{"compound": "Sr8Fe3N8", "space_group": "C2/m", "method": "DFT (r2SCAN)", "D_calc [g cm⁻³]": 4.56, "decomposition energy (negative if stable) [meV/atom]": 13, "cohesive energy [eV atom⁻¹]": 4.29, "DOS(E_F) [per eV per atom]": 0.19}
{"compound": "CsCoBr3", "space_group": "P63/mmc", "method": "r2SCAN+U+rVV10", "D_calc [g cm⁻³]": 4.70, "decomposition energy (negative if stable) [meV/atom]": -13}
{"compound": "PaPtSi", "space_group": "P-3m1", "method": "DFT (r2SCAN)", "D_calc [g cm⁻³]": 12.73, "cohesive energy [eV atom⁻¹]": 6.62, "DOS(E_F) [per eV per atom]": 0.72}
{"compound": "Co4NiGa", "space_group": "P-6", "method": "DFT (r2SCAN)", "D_calc [g cm⁻³]": 9.08, "decomposition energy (negative if stable) [meV/atom]": 108, "cohesive energy [eV atom⁻¹]": 4.43, "DOS(E_F) [per eV per atom]": 0.99}
{"compound": "CsNiI3", "space_group": "P6_3/mmc", "method": "DFT (PBE)", "D_calc [g cm⁻³]": 4.82, "decomposition energy (negative if stable) [meV/atom]": 18, "cohesive energy [eV atom⁻¹]": 2.57}
{"compound": "RbKO", "space_group": "R-3m", "method": "vdW-DF3-opt2", "D_calc [g cm⁻³]": 3.04, "decomposition energy (negative if stable) [meV/atom]": 29}
{"compound": "Ni9H", "space_group": "P-3m1", "method": "DFT (r2SCAN)", "D_calc [g cm⁻³]": 9.10, "decomposition energy (negative if stable) [meV/atom]": 13, "cohesive energy [eV atom⁻¹]": 4.41, "DOS(E_F) [per eV per atom]": 1.06}
{"compound": "CaCu5-type YCo5", "method": "DFT (r2SCAN)", "D_calc [g cm⁻³]": 7.74, "decomposition energy (negative if stable) [meV/atom]": 23, "cohesive energy [eV atom⁻¹]": 4.68, "DOS(E_F) [per eV per atom]": 1.35, "experimental value": "density = 7.59 g/cm³ (hexagonal)"}